Q: What does r2SCAN+U give for a (10-1) slab of Bi3Fe2GaO9 (bismuth iron gallium oxide) (#9)?
A: The E_surf is 1.0 J m-2.

Task: estimate the DFT-r2SCAN result for a (001) slab of Tl2MgNiAl10F36 (#2).
Answer: E_surf 0.8 J m-2

Q: What does rev-vdW-DF2 give for CaICl (C2/m)?
A: The ΔEf is -2.1 eV per atom.

Q: What does r2SCAN+rVV10 give for SrCd2Sb2 (strontium cadmium antimonide) (#164)?
A: The density ρ is 6.11 g/cm3, the energy above the lowest-energy combination of other phases is -60 meV/atom and the E_coh per atom is 2.68 eV per atom.